DFT results

Formula; Space group; Functional; Result
Sr3PtAu2; Cmmm; r2SCAN; "N_4d(E_F) of Sr in states/(eV·Sr atom) 0.70; N_5d(E_F) of Pt in states/(eV·Pt atom) 0.11; N_5d(E_F) of Au in states/(eV·Au atom) 0.037"
Pd4Ag3Al; I4/mmm; r2SCAN; "mean Pd Bader volume 17.5 Å^3; mean Ag Bader volume 15.6 Å^3; mean Al Bader volume 7.4 Å^3"
Cs2LaTa6O3Br15; P-31c; r2SCAN+rVV10; "5d-projected electron count per Ta site in the occupied bands 3.4; VBM-referenced center of mass of the occupied Ta 5d partial DOS -2.30 eV; 2p-projected electron count per O site in the occupied bands 4.7; VBM-referenced center of mass of the occupied O 2p partial DOS -4.70 eV; 4p-projected electron count per Br site in the occupied bands 5.3; VBM-referenced center of mass of the occupied Br 4p partial DOS -3.09 eV"
tetragonal Ti2NbRu3; P4/mmm, no. 123; r2SCAN; "interband contribution to ε_2 at 0.5 eV 63; interband contribution to ε_2 at 0.75 eV 57; interband contribution to ε_2 at 1 eV 33; interband contribution to ε_2 at 1.25 eV 23; interband contribution to ε_2 at 1.5 eV 24; interband contribution to ε_2 at 2 eV 30"
rhombohedral CaBi2Te4; R-3m, no. 166; r2SCAN+rVV10; bulk modulus (K) 29.4 GPa
tetragonal SrIr2GeSi; I4mm, no. 107; r2SCAN; "reflectance at 450 nm 35 %; reflectance at 550 nm 41 %; reflectance at 633 nm 44 %; reflectance at 650 nm 46 %"
tetragonal Na2(BF4)F; I4_1/amd, no. 141; r2SCAN + SOC; "spin splitting ΔE_VB 0.00 meV; linear spin-splitting coefficient for holes 0.00 eV Å; magnitude of the conduction-band spin splitting 0.00 meV; spin-splitting parameter α of the conduction band 0.00 eV Å"
Rb2CoTiS4; Fddd; r2SCAN+rVV10; "hole effective mass along [100] 1.9 mₑ; hole mass along the b-axis 8.9 mₑ; m*_h,∥c 37 mₑ"